DFT results

Formula  Symmetry  Functional  Result
magnesium niobium oxide MgNb₂O₅  Cmcm, no. 63  HSE06  theoretical minimum direct energy gap 1.275 eV
Ga2AlBP4  R3m  HSE06  formation energy -0.4 eV atom⁻¹